monoclinic ZrVTe4 [P2/m, No. 10], two-dimensional structure, 2 layers; r²SCAN+D3(BJ) (remark: doubtful); electronic DOS in a window of about ±0.2 eV centered on the Fermi energy 0.361 states/eV per atom; spin polarization ratio near the Fermi energy 45.60 %
V2CGe [P63/mmc], (11-20) surface, 7.4 Å film; GAM (remark: doubtful: it includes the strain energy of another functional's geometry); γ_surf 2.6 J/m²
Ga2AsSb [P1], neutral Sb vacancy (site 4 of 4), 48-atom cell, from the pure elements; DFT-PBEsol (remark: doubtful); formation energy 2.1 eV
Cd2Sn2As3Sb [C2], Se substituting for As (site 1 of 2), 1 in 12; DFT-r2SCAN; lattice parameter a 13.85 Å; unit-cell edge length b 6.243 Å; lattice parameter c 6.284 Å; mean dopant–neighbour distance over the 4 closest atoms 2.752 Å; relative variation of the volume per atom 0.958 %
ikunolite (Bi4S3), neutral bismuth self-interstitial (Bi_i), 28-atom cell; DFT (LDA); electronic DOS in a window of about ±0.4 eV centered on the Fermi energy 0.216 states/eV per atom
(11-20)-oriented hexagonal Mo2Ru3Ni surface [P-6m2, No. 187], 4.1 Å film; DFT-PBEsol; γ_surf 2.9 J/m²
NbCo4Al [F-43m]; DFT-r2SCAN; electronic DOS in a window of about ±0.4 eV centered on the Fermi energy 0.959 states/eV per atom; spin polarization ratio near the Fermi energy -47.62 %; largest single-site spin moment (m_max) 1.655 μB
(10-10)-oriented hexagonal CoPt5 surface [P-62m, No. 189], 8.2 Å film; DFT-PBEsol; γ_surf 2.3 J/m²
monoclinic LaScNiS3 [P21/m, No. 11], neutral sulfur self-interstitial (S_i), 24-atom cell; DFT-r2SCAN; maximum change in position of a host atom 0.615 Å
2H-NbSe2, magnesium substituting for niobium (Mg_Nb), 1 in 8; HSE06+D3(BJ); electronic DOS in a window of about ±0.4 eV centered on the Fermi energy 0.411 states/eV per atom
(010)-oriented orthorhombic WRhPt surface [Imm2, No. 44], 9.7 Å film; DFT-r2SCAN; electronic DOS in a window of about ±0.2 eV centered on the Fermi energy 0.996 states/eV per atom
tetragonal Fe7Co5PdNi [P4mm, No. 99], ruthenium substituting for cobalt (Ru_Co) (site 3 of 5), 10% Ru; DFT-PBEsol; electronic DOS in a window of about ±0.4 eV centered on the Fermi energy 1.001 states/eV per atom; spin polarization ratio near the Fermi energy -56.47 %; total magnetic moment per cell 57.47 μB; largest single-site spin moment (m_max) 2.893 μB
A15 Nb3Ge [Pm-3n, No. 223], scandium substituting for germanium (Sc_Ge), 25% Sc; PBEsol+DMFT; largest persistent d-electron local moment in the paramagnet 0.073 μB; largest instantaneous d-shell moment m_inst 1.737 μB
trigonal ordered Cd0.5Zn0.5S [P3m1, No. 156], neutral vacant zinc site (Va_Zn) (site 1 of 3), 36-atom cell, from the pure elements; DFT-PBEsol; formation energy 4.1 eV
(11-20)-oriented trigonal Hf2ZrC2N surface [P-3m1, No. 164], 9.8 Å film; DFT-r2SCAN; calculated band gap 0.0 eV
cubic Ta3Nb4Mo [Im-3m, No. 229]; DFT (LDA) (remark: doubtful: it includes the strain energy of another functional's geometry); excess enthalpy over a mechanical mixture of Im-3m Ta3Mo5 and Im-3m Ta3Nb5 9.435 meV/atom
ZrNbO4 [I41md]; DFT-PBEsol; ΔEf -3.0 eV per atom
rhombohedral IrCoNi2Al4 [R-3m, No. 166], neutral cobalt-on-nickel antisite defect (Co_Ni), 32-atom cell; DFT-PBEsol; electronic DOS in a window of about ±0.4 eV centered on the Fermi energy 0.513 states/eV per atom; spin polarization ratio near the Fermi energy -7.09 %; total magnetic moment per cell 3.763 μB; largest single-site spin moment (m_max) 0.537 μB
monoclinic MgSn3O4 [C2/m, No. 12], two-dimensional structure, 2 layers; HSEsol; electron affinity (EA) 2.9 eV
monoclinic Ge5Si [P2/m, No. 10], carbon substituting for silicon (C_Si), 1 in 8; GW (G0W0 from r²SCAN); calculated largest Eg near the Fermi energy 0.772 eV; calculated HOMO-LUMO gap 0.772 eV
(100)-oriented tetragonal SrNi2Sb2 surface [P4/nmm, No. 129], 8.9 Å film; DFT-HSE06; calculated band gap 0.0 eV
hexagonal ScAuGa [P-62m, No. 189]; r²SCAN+SOC; ΔEf -0.8 eV per atom
CdSb2 [P-3m1]; DFT (LDA); electronic DOS in a window of about ±0.2 eV centered on the Fermi energy 0.427 states/eV per atom
Li2CrO4 [R-3], F substituting for O (site 3 of 4), 1 in 24; DFT-HSE06; calculated largest Eg near the Fermi energy 2.760 eV; calculated HOMO-LUMO gap 2.760 eV; total magnetic moment per cell 1 μB; largest single-site spin moment (m_max) 0.809 μB